Relaxed structures from a DFT study of aniline adsorbed on bare GaP(110)

They can include metastable forms and reference structures, such as a clean host or a free molecule. Learned potentials proposed many of the starting structures, and made any amorphous part.

A slab (C6Ga30H7NP30), relaxed in r2SCAN+rVV10 with the first 24 atoms held:
74
Lattice="11.5331 0 0 0 10.8735 0 0 0 29" pbc="T T F"
P 1.923 1.507 5
P 5.767 1.509 5
P 9.61 1.507 5
P 1.922 6.945 5.001
P 5.767 6.945 5
P 9.611 6.945 5.001
Ga 0 0.376 5.609
Ga 3.845 0.375 5.609
Ga 7.688 0.375 5.609
Ga 0 5.812 5.609
Ga 3.845 5.813 5.609
Ga 7.689 5.813 5.609
Ga 1.923 2.694 7.054
Ga 5.767 2.695 7.055
Ga 9.611 2.694 7.054
P 0 4.058 7.123
P 3.844 4.06 7.124
P 7.689 4.06 7.124
Ga 1.922 8.131 7.055
Ga 5.767 8.131 7.055
Ga 9.611 8.131 7.055
P 0 9.496 7.125
P 3.844 9.496 7.125
P 7.689 9.496 7.125
Ga 0 0.001 9.049
Ga 7.69 0.005 9.049
P 5.766 1.38 9.037
P 9.614 1.381 9.049
Ga 3.836 5.441 9.042
Ga 7.693 5.436 9.044
Ga 11.531 5.434 9.049
P 5.764 6.809 9.038
P 9.612 6.816 9.044
Ga 3.845 0.002 9.053
P 1.922 1.382 9.05
P 1.918 6.822 9.05
Ga 1.918 2.701 11.039
Ga 5.768 2.676 11.03
P 7.695 4.035 10.951
P 3.848 4.056 10.955
P 11.521 4.055 10.975
Ga 1.925 8.146 11.034
Ga 5.78 8.144 11.002
Ga 9.593 8.148 11.017
P 3.85 9.506 10.99
P 7.684 9.521 10.961
P 11.529 9.498 10.978
Ga 9.607 2.659 11.063
Ga 3.849 0.403 12.509
Ga 11.517 0.381 12.501
Ga 0.01 5.811 12.485
Ga 3.827 5.796 12.473
Ga 7.708 5.776 12.459
Ga 7.649 0.204 12.722
P 5.78 6.905 13.045
P 1.909 1.514 13.098
P 5.76 1.545 13.075
P 9.588 1.481 13.109
P 9.607 6.94 13.078
P 1.927 6.951 13.099
H 7.084 8.871 14.028
N 7.512 9.737 14.376
H 8.46 9.503 14.662
H 4.991 9.129 14.93
C 6.729 10.273 15.457
C 5.397 9.894 15.584
H 8.309 0.671 16.163
C 7.277 0.364 16.292
C 4.607 10.493 16.557
H 3.569 10.199 16.654
C 6.479 0.953 17.264
C 5.144 0.588 17.397
H 6.902 1.71 17.913
H 4.526 1.057 18.151

A slab (C6Ga30H7NP30), relaxed in r2SCAN+rVV10 with the first 24 atoms held:
74
Lattice="11.5331 0 0 0 10.8735 0 0 0 29" pbc="T T F"
P 1.923 1.507 5
P 5.767 1.509 5
P 9.61 1.507 5
P 1.922 6.945 5.001
P 5.767 6.945 5
P 9.611 6.945 5.001
Ga 0 0.376 5.609
Ga 3.845 0.375 5.609
Ga 7.688 0.375 5.609
Ga 0 5.812 5.609
Ga 3.845 5.813 5.609
Ga 7.689 5.813 5.609
Ga 1.923 2.694 7.054
Ga 5.767 2.695 7.055
Ga 9.611 2.694 7.054
P 0 4.058 7.123
P 3.844 4.06 7.124
P 7.689 4.06 7.124
Ga 1.922 8.131 7.055
Ga 5.767 8.131 7.055
Ga 9.611 8.131 7.055
P 0 9.496 7.125
P 3.844 9.496 7.125
P 7.689 9.496 7.125
Ga 0.002 0.005 9.049
Ga 3.845 0.009 9.046
Ga 7.688 0.004 9.048
P 1.922 1.384 9.044
P 5.769 1.384 9.048
P 9.611 1.385 9.05
Ga 3.846 5.431 9.048
Ga 7.69 5.435 9.049
Ga 11.53 5.436 9.045
P 1.921 6.809 9.039
P 5.767 6.812 9.042
P 9.61 6.819 9.049
Ga 9.61 2.705 11.038
P 3.847 4.039 10.965
P 0.01 4.056 10.965
P 7.678 4.057 10.973
Ga 1.938 8.147 10.999
Ga 5.75 8.148 11.008
Ga 9.614 8.144 11.03
P 0.005 9.504 10.98
P 3.844 9.522 10.952
P 7.686 9.499 10.974
Ga 1.926 2.667 11.054
Ga 5.764 2.664 11.061
Ga 0.007 0.395 12.498
Ga 7.679 0.384 12.493
Ga 3.854 5.788 12.469
Ga 7.701 5.811 12.483
Ga 11.516 5.804 12.478
Ga 3.826 0.194 12.724
P 1.923 1.513 13.099
P 5.754 1.488 13.102
P 9.605 1.512 13.091
P 1.928 6.926 13.055
P 5.766 6.942 13.072
P 9.613 6.956 13.098
H 3.137 8.921 14.027
N 3.77 9.677 14.318
H 4.696 9.253 14.385
H 1.338 9.476 15.353
C 3.333 10.239 15.567
H 5.238 0.255 16.003
C 2.008 10.079 15.957
C 4.213 0.122 16.329
C 1.563 10.686 17.123
H 0.53 10.564 17.426
C 3.757 0.722 17.496
C 2.434 0.573 17.893
H 4.442 1.313 18.091
H 2.085 1.047 18.802

A slab (C6Ga30H7NP30), relaxed in r2SCAN+rVV10 with the first 24 atoms held:
74
Lattice="11.5331 0 0 0 10.8735 0 0 0 29" pbc="T T F"
P 1.923 1.507 5
P 5.767 1.509 5
P 9.61 1.507 5
P 1.922 6.945 5.001
P 5.767 6.945 5
P 9.611 6.945 5.001
Ga 0 0.376 5.609
Ga 3.845 0.375 5.609
Ga 7.688 0.375 5.609
Ga 0 5.812 5.609
Ga 3.845 5.813 5.609
Ga 7.689 5.813 5.609
Ga 1.923 2.694 7.054
Ga 5.767 2.695 7.055
Ga 9.611 2.694 7.054
P 0 4.058 7.123
P 3.844 4.06 7.124
P 7.689 4.06 7.124
Ga 1.922 8.131 7.055
Ga 5.767 8.131 7.055
Ga 9.611 8.131 7.055
P 0 9.496 7.125
P 3.844 9.496 7.125
P 7.689 9.496 7.125
Ga 7.691 -0.001 9.047
P 1.922 1.374 9.041
P 5.767 1.372 9.039
P 9.611 1.381 9.048
Ga 0.001 5.441 9.046
Ga 3.844 5.446 9.046
Ga 7.687 5.442 9.048
P 1.921 6.821 9.047
P 5.767 6.821 9.046
P 9.611 6.822 9.05
Ga -0.001 10.872 9.048
Ga 3.844 10.867 9.049
Ga 1.939 2.711 11.005
Ga 5.75 2.711 11
Ga 9.61 2.707 11.029
P 0.004 4.062 10.973
P 3.845 4.086 10.951
P 7.685 4.065 10.976
Ga 9.611 8.142 11.038
P 0.011 9.494 10.972
P 3.844 9.477 10.969
P 7.678 9.493 10.969
Ga 1.926 8.101 11.06
Ga 5.762 8.101 11.06
Ga 3.84 0.354 12.472
Ga 7.707 0.37 12.48
Ga 11.519 0.373 12.482
Ga 0.009 5.823 12.49
Ga 7.681 5.829 12.494
Ga 3.854 5.627 12.727
P 1.923 1.504 13.068
P 5.764 1.496 13.059
P 9.611 1.521 13.098
P 1.932 6.929 13.102
P 5.763 6.94 13.105
P 9.614 6.948 13.089
H 4.608 3.534 14.07
H 2.997 3.705 14.259
N 3.88 4.22 14.302
H 6.214 4.358 15.555
C 4.112 4.784 15.604
H 2.056 5.332 15.891
C 5.404 4.813 16.114
C 3.057 5.351 16.307
C 5.639 5.419 17.341
C 3.303 5.953 17.533
H 6.646 5.442 17.739
C 4.591 5.992 18.051
H 2.481 6.398 18.082
H 4.779 6.466 19.006

A slab (C6Ga30H7NP30), relaxed in r2SCAN+rVV10 with the first 24 atoms held:
74
Lattice="11.5331 0 0 0 10.8735 0 0 0 29" pbc="T T F"
P 1.923 1.507 5
P 5.767 1.509 5
P 9.61 1.507 5
P 1.922 6.945 5.001
P 5.767 6.945 5
P 9.611 6.945 5.001
Ga 0 0.376 5.609
Ga 3.845 0.375 5.609
Ga 7.688 0.375 5.609
Ga 0 5.812 5.609
Ga 3.845 5.813 5.609
Ga 7.689 5.813 5.609
Ga 1.923 2.694 7.054
Ga 5.767 2.695 7.055
Ga 9.611 2.694 7.054
P 0 4.058 7.123
P 3.844 4.06 7.124
P 7.689 4.06 7.124
Ga 1.922 8.131 7.055
Ga 5.767 8.131 7.055
Ga 9.611 8.131 7.055
P 0 9.496 7.125
P 3.844 9.496 7.125
P 7.689 9.496 7.125
Ga 0 0.005 9.047
Ga 3.847 0.005 9.048
Ga 7.69 0.009 9.046
P 1.923 1.385 9.05
P 5.767 1.385 9.047
P 9.613 1.385 9.047
Ga 0.003 5.434 9.047
Ga 3.843 5.435 9.048
Ga 7.69 5.429 9.049
P 1.923 6.817 9.048
P 5.767 6.809 9.04
P 9.612 6.809 9.04
Ga 1.925 2.706 11.038
P 7.691 4.04 10.97
P 3.858 4.056 10.97
P 11.524 4.057 10.97
Ga 1.924 8.143 11.028
Ga 5.785 8.147 11.001
Ga 9.596 8.147 11.003
P 3.85 9.501 10.975
P 7.691 9.523 10.951
P 11.531 9.5 10.973
Ga 5.773 2.663 11.062
Ga 9.609 2.664 11.06
Ga 3.855 0.389 12.493
Ga 11.527 0.388 12.49
Ga 0.018 5.809 12.481
Ga 3.83 5.808 12.481
Ga 7.693 5.791 12.473
Ga 7.689 0.189 12.729
P 1.924 1.51 13.089
P 5.775 1.498 13.106
P 9.607 1.496 13.104
P 5.771 6.936 13.062
P 9.613 6.938 13.065
P 1.925 6.958 13.098
H 6.91 9.004 14.111
H 8.537 9.089 14.197
N 7.685 9.651 14.3
C 7.576 10.214 15.616
H 5.438 10.03 15.659
H 9.691 10.522 15.818
C 6.32 10.377 16.186
C 8.718 10.649 16.278
C 6.208 0.11 17.43
C 8.595 0.381 17.521
H 5.229 0.238 17.874
H 9.484 0.723 18.037
C 7.343 0.552 18.099
H 7.25 1.028 19.066
